{"formula": "clean RuAl(110) slab", "case": "surface Al atom (bonded to 6 Ru and 2 Al, and to F of the adsorbate; 0.2 Å above the adsorbate-free surface's top heavy atom; one of 2 alike) beside intact adsorbed SiF4, coverage 1.00 per nm²", "xc": "r2SCAN ΔSCF on r2SCAN+rVV10 geometries", "remark": "its lab check passed, but had no case like this; partly dissociated, with a bond stretched by over 18%; its calibration, in a metal, may not carry over; at best metastable, as a reacted form is lower", "core-level Al 2p3/2 binding energy (from the Fermi level, calibrated to one measured line) [eV]": 72.38}
{"formula": "a free-standing (001) film of 8 cation layers cut from polar orthorhombic (Pca21) HfO2", "case": "polar axis c, with 2 H2O taken up on each face and 1 × (H⁺ taken off on the positive face and H⁺ added on the negative face) per 26 Å² cell", "xc": "r2SCAN+rVV10", "remark": "not checked against measurements; sensitive to the arrangement of H; the k-mesh can miss a band edge", "ionisation energy (polarization's positive face) [eV]": 6.03, "ionisation energy (polarization's negative face) [eV]": 5.11, "electron affinity (polarization's positive face) [eV]": 1.56, "electron affinity (polarization's negative face) [eV]": 0.64, "theoretical band gap (counting any surface states) [eV]": 4.48}
{"formula": "ytterbium-doped wurtzite AlN (33.3% of cation sites)", "case": "stress-free, one quasi-random Al32Yb16N48 cell", "xc": "DFT-LDA", "longitudinal sound speed along c at open circuit [km/s]": 6.53}
{"formula": "GaN in the P63mc structure containing 9.2×10²⁰ tellurium impurities per cubic centimeter on 2.08% of the nitrogen lattice positions", "case": "periodic array of neutral dopants, at the undoped r2SCAN lattice, no spin-orbit coupling", "xc": "HSE06 on r2SCAN geometries", "remark": "this method missed its lab check", "optical effective mass along c (undoped host with as many electrons in rigid bands) [m_e]": 0.376, "optical effective mass perpendicular to c (undoped host with as many electrons in rigid bands) [m_e]": 0.423}
{"formula": "6-cation-layer free-standing (100) slab of C2/m θ-Al2O3", "case": "indexed on a 11.8 × 2.9 × 5.6 Å cell, 2×1 cell, with 1 × (O added as a peroxide) on each face per 33 Å² cell", "xc": "r2SCAN+rVV10", "remark": "not checked against measurements; the k-mesh can miss a band edge", "electron affinity (from the bulk band edge, mean of both faces) [eV]": 1.81}
{"formula": "C", "sg": "Fd-3m", "case": "manganese interstitial", "xc": "HSE06 hybrid DFT", "remark": "a lower state may be missing; this method missed its lab check", "highest stable charge [e]": 1}
{"formula": "the 180° domain wall on (21-30) in wurtzite Al0.870B0.130N", "case": "an IDB* with a kink every 2½ cells, whose step moves those kinks, one random arrangement of 216 sites", "xc": "PBEsol on r2SCAN+rVV10 geometries", "remark": "not checked against measurements", "wall energy [mJ/m²]": 294}
{"formula": "a-SiO2 (4.1 OH/nm²)", "case": "reaction [C4H10O3P]* + Mo(cht)(CO)3 → [C4H10O3P]Mo(cht)(CO)2* + CO (Mo(cht)(CO)3 = tricarbonyl(cycloheptatriene)molybdenum) at a full inhibitor layer of butylphosphonic acid (bound by BuPO3H2 + OH* → PC4H10O3* + H2O; 3.4 per nm²), 1.45 nm² cell", "xc": "HSE06-D3(BJ)//r2SCAN+rVV10", "remark": "not checked against measurements; one patch of a glass that a learned potential made; the slab has a lower form", "reaction energy (from the separated reactants to the adsorbed products) [eV]": 0.64}
{"formula": "bare Ru(0001)", "case": "reaction AlH3(NMe3) → AlH2(NMe3)* + H* (AlH3(NMe3) = trihydrido(trimethylamine)aluminium) at a full inhibitor layer of aniline (bound by aniline → C6H6N* + ½ H2; 1.9 per nm²), 1.57 nm² cell", "xc": "optB88-vdW//r2SCAN+rVV10", "remark": "not checked against measurements; no path to this product was searched", "reaction energy (from the separated reactants to the adsorbed products) [eV]": -2.99}
{"formula": "CaSi", "sg": "Cmcm", "case": "0.2 at.% excess Si", "xc": "r2SCAN + transition-state theory with r2SCAN vibrations", "remark": "this method missed its lab check on diffusion in compounds; a lower path may exist; uses lower magnetic states in which it wasn't relaxed", "Arrhenius activation energy at 300 °C of the net-transport (not tracer) diffusivity of Ca (along a) [eV]": 1.00, "log10 of the net-transport (not tracer) diffusivity of Ca in cm²/s at 100 °C (along a)": -19.3, "log10 of the net-transport (not tracer) diffusivity of Ca in cm²/s at 300 °C (along a)": -14.5, "log10 of the net-transport (not tracer) diffusivity of Ca in cm²/s at 400 °C (along a)": -13.2, "prefactor of the net-transport (not tracer) diffusivity of Ca (along a) [cm²/s]": 2e-06, "activation volume of the net-transport (not tracer) diffusivity of Ca (along a) [atomic volumes]": 1.07}
{"formula": "the third transition state in the aqueous cleavage of the Si-N bond of SiF3-NHSiH3 (a cluster model of silicon nitride) by two HF", "case": "3 further explicit waters, etchant at 1 mol/L, its parts already together, associative path; at this point: Si-F forms and H transfer", "xc": "ωB97M-V/SMD//B3LYP-D4", "Si-N Wiberg bond order (bond to the leaving group)": 0.49, "intrinsic atomic orbital charge on the central Si [e]": 2.04, "intrinsic atomic orbital charge on the leaving N [e]": -0.95, "Si-F Wiberg bond order (forming bond)": 0.07}
{"formula": "Ga2O3", "sg": "C2/m", "case": "β-gallia-type structure, axes b < c < a, β = 104°, in tension along [10-1], other stresses relaxed", "xc": "HSE06 on r2SCAN geometries", "remark": "past the first instability in r2SCAN; on a coarse k-mesh that may miss the band edges", "band gap (at r2SCAN's highest stress) [eV]": 3.56}
{"formula": "rock salt Ga0.75Sc0.25N with In on 16.7% of the cation sites", "case": "stress-free, one quasi-random Ga28Sc12In8N48 cell", "xc": "r2SCAN+rVV10", "remark": "this method missed its lab check", "energy relative to the wurtzite phase [meV per formula unit]": 416.4}
{"formula": "Cu3Au", "sg": "Pm-3m", "case": "glide on (111) with slip vector 1/6[11-2], between atomic planes 2.19 Å apart, under 2% compressive biaxial strain in the plane", "xc": "r2SCAN meta-GGA", "slip vector length [Å]": 1.494}
{"formula": "bare W(100)", "case": "one impact of a neutral 8 eV He atom, incident along the normal, on a line that passes 0.46 Å from W at the top and 1.80 Å from W 1.5 Å below the top, slab at 0 K, at the moment of the greatest force on the projectile", "xc": "RPBE on r2SCAN geometries", "remark": "not checked against measurements; one trajectory, not a mean", "potential energy (relative to the slab at rest and the projectile far away) [eV]": 7.50}
{"formula": "amorphous oxide of In and Ga in the atomic ratio 3:1", "case": "O atom (bonded to 1 In and 2 Ga; to 2 In and 1 Ga without the defect; 2.91 Å from the defect) at an O vacancy holding one H (charge -1; as H on metal; the missing O was bonded to 3 In and 1 Ga; nearest metals In at 2.1 Å, Ga at 2.2 Å, In at 2.5 Å, In at 2.7 Å and In at 3.7 Å)", "xc": "r2SCAN meta-GGA", "remark": "not checked against measurements; a learned potential made the glass; it may ionize in a larger cell; metals trap two of the electrons, and in HSE06 such forms are almost never as stable as charge +1; without the cell's charged background, about 0.2 eV higher per unit of positive charge; with the core hole its sign may differ", "initial-state O 1s binding-energy shift (relative to its element's mean in the defect-free film) [eV]": 0.37, "initial-state O 1s binding-energy shift (relative to the same atom without the defect) [eV]": 0.43}
{"formula": "NH2/NH-terminated amorphous Si3N4 (4.3 NH2/nm², 4.3 NH/nm²)", "case": "reaction N-H* + MoCl5 → N-MoCl4* + HCl at a full inhibitor layer of pinacolborane (bound by HBpin + H* → BC6H12O2* + H2; 1.7 per nm²), 1.16 nm² cell", "xc": "rev-vdW-DF2//r2SCAN+rVV10", "remark": "not checked against measurements; its edge-sharing tetrahedra may be unusually reactive; one patch of a glass that a learned potential made; other bonds change too; the slab has a lower form", "reaction energy (from the separated reactants to the adsorbed products) [eV]": -0.77, "reaction energy (from the separated reactants to the separated products) [eV]": -0.25}
{"formula": "180° domain wall parallel to (21-30) in AlP (wurtzite, P6_3mc)", "case": "an IDB* with a kink every 2½ cells, whose step moves those kinks, at +3% biaxial strain across the polar axis", "xc": "r2SCAN meta-GGA", "remark": "not checked against measurements", "wall energy [mJ/m²]": 184.5, "barrier for the whole wall to move one step [mJ/m²]": 143.6, "change in polarization across the wall [μC/cm²]": 172.9}
{"formula": "amorphous InGaZnO4 (cooled at 270 K/ps)", "case": "Ga atom (bonded to 4 O at 1.80 to 1.87 Å), defect-free, quenched sample 4", "xc": "r2SCAN with semicore states", "remark": "such values missed their lab check; a learned potential made the glass", "quadrupole coupling C_Q of ⁷¹Ga [MHz]": -12.6}
{"formula": "bare Cu(111)", "case": "reaction [C4H9O3P]H* + RuCp2 → [C4H9O3P]Ru(C5H5)* + CpH (RuCp2 = bis(cyclopentadienyl)ruthenium) at a full inhibitor layer of butylphosphonic acid (bound by BuPO3H2 → PC4H10O3* + ½ H2; 5.4 per nm²), less one molecule per cell,, 1.48 nm² cell, gas at 10 Pa", "xc": "transition-state theory on r2SCAN+rVV10", "remark": "not checked against measurements; a higher saddle may lie on the way; from a constrained structure, not a true saddle; the reference layer relaxed to a lower form; with estimated vibrations", "Arrhenius activation energy of the reaction from the adsorbed state (250 °C) [eV]": 3.11, "log10 of the prefactor of the reaction from the adsorbed state in s⁻¹ (250 °C)": 12.7, "log10 of the rate constant of the reaction from the adsorbed state in s⁻¹ (250 °C)": -17.3, "log10 of the reverse rate constant in s⁻¹ (250 °C)": 3.8, "log10 of the forward rate per site in s⁻¹, ignoring the reverse reaction (250 °C)": -25.6}
{"formula": "O vacancy that has trapped two H in amorphous In–Ga–Zn oxide of composition In:Ga:Zn = 2:1:1", "xc": "HISS", "remark": "a learned potential made the glass; not checked against measurements", "standard deviation over sites of the reaction energy per H of filling the vacancy from H2 gas (charge 0 when empty and 0 when filled, Fermi level at the conduction band minimum) [eV]": 0.19, "standard deviation over sites of the reaction energy per H of filling the vacancy from H2 gas (charge +2 when empty and 0 when filled, Fermi level at the conduction band minimum) [eV]": 0.27}
{"formula": "solid W(C5Me5)(C4H6)(NO) (C4H6 has SMILES C=CC=C)", "case": "molecular crystal, space group P21/c, 4 formula units per primitive cell, hypothetical packing copied from the Mo analogue", "xc": "PBE0-D4//rev-vdW-DF2", "remark": "the same calculation in rev-vdW-DF2 missed its lab check on differences between like compounds", "static sublimation energy (no vibrations) [kJ/mol]": 106.5, "sublimation enthalpy at 298 K (estimated as the static energy minus 2RT) [kJ/mol]": 101.5, "D4 dispersion part of the static sublimation energy [kJ/mol]": 101.9}
{"formula": "Sr-Ti co-doped h-BN-like GaN (8.33% Sr, 8.33% Ti of cation sites), constrained to be planar", "case": "stress-free, one quasi-random Ga40Sr4Ti4N48 cell", "xc": "HSE06 on r2SCAN+rVV10 geometries", "remark": "not checked against measurements", "highest filled level relative to the wurtzite phase's (aligned at the anions) [eV]": 0.28, "lowest empty level relative to the wurtzite phase's (aligned at the anions) [eV]": -0.11}
{"formula": "R3m phase of InGaZnO4 with beryllium impurities occupying 6.25% of the zinc lattice sites (7.7×10²⁰ per cm³)", "case": "crystal with Ga and Zn in separate layers, periodic array of neutral dopants, at the undoped r2SCAN lattice, no spin-orbit coupling", "xc": "TASK on r2SCAN geometries", "remark": "not checked against measurements", "dopant scattering potential for electrons (rms matrix element times cell volume, between states 0.60 Å⁻¹ apart and 1.09 eV from the band edge) [eV Å³]": 19}
{"formula": "gaseous MoF2⁻", "case": "sextet, anion of: molybdenum difluoride", "xc": "ωB97X-D3(BJ)", "remark": "a ground state's spin is unsure", "Mo-F distance (center to ligand) [Å]": 2.052, "F-Mo-F angle [degrees]": 180}
{"formula": "CH2CCHCCH* → CH2CCHCC* + H* on Al/Ni-terminated NiAl(110)", "xc": "harmonic transition-state theory on rev-vdW-DF2", "remark": "this method missed its lab check on barriers", "log10 of the forward rate constant in s⁻¹ (200 °C)": 4.5, "log10 of the forward rate constant in s⁻¹ (300 °C)": 6.0, "log10 of the forward rate constant in s⁻¹ (400 °C)": 7.1, "log10 of the backward rate constant in s⁻¹ (300 °C, per site at unit coverages)": 6.6, "log10 of the reaction probability per collision from the gas (300 °C)": 0.0}
{"formula": "yttrium-doped wurtzite ZnO (8.33% of the cation sites) with 4.17% compensating cation vacancies", "case": "stress-free, one quasi-random Zn42Y4O48 cell, single domain", "xc": "r2SCAN meta-GGA", "remark": "the same calculation in r2SCAN+rVV10 missed its lab check; functionals disagree widely", "piezoelectric constant d33,f of a clamped film (along c) [pm/V]": 5.12}
{"formula": "the reaction HI* → H* + I* on Si-terminated NiSi2(111)", "xc": "rev-vdW-DF2", "I-H distance in the transition state (breaking bond) [Å]": 1.82, "magnitude of the transition state's imaginary frequency (rigid slab) [cm-1]": 287, "net Bader charge on the adsorbate in the transition state [e]": -0.15, "zero-point correction to the forward barrier [eV]": -0.09}
{"formula": "Au", "sg": "Fm-3m", "case": "substitutional rhenium dopant", "xc": "GGA-PBEsol", "remark": "it's magnetic in only some functionals; its electronic state is unsure", "local magnetic moment of the Re defect atom along the cell's [μB]": 0.00}
{"formula": "Hf0.5Zr0.5O2:Ba (3.12 cat%) in the monoclinic P21/c phase with compensating V_O on 1.56% of sites", "case": "clamped to the polar phase's (111) plane at -1% biaxial strain, in its own lowest orientation, one quasi-random Zr16Hf15BaO63 cell", "xc": "GGA-PBEsol", "remark": "not checked against measurements; the monoclinic phase is strongly distorted", "mean static permittivity (at fixed strain)": 26.7, "static permittivity normal to the film (at fixed strain, with its long axis at about 55° to the film's normal, its twofold axis at about 55° to the film's normal and the normal within its acute angle)": 27.2, "mean optical permittivity": 5.10, "lowest principal static permittivity (at fixed strain)": 19.6, "middle principal static permittivity (at fixed strain)": 26.5, "highest principal static permittivity (at fixed strain)": 34.1}
{"formula": "silicon (111), monolayer hydrogen-terminated (one H per top Si atom), after 5.2 H per nm² are replaced by bromine", "case": "removal of one surface atom as SiBr(g), 1.15 nm² cell", "xc": "RPBE//r2SCAN+rVV10", "remark": "not checked against measurements; an upper bound", "removal energy (at the easiest site found, with any ligands taken from the surface) [eV]": 4.88}
{"formula": "AlMe3 adsorbed on bare θ-TaN(0001), ending in Ta", "case": "coverage 1.12 per nm², intact", "xc": "r2SCAN+rVV10", "remark": "the surface is metastable, as it has a lower form; at best metastable, as a reacted form is lower in r2SCAN+rVV10; some Bader basins are ill defined", "net Bader charge on the adsorbate [e]": -0.57}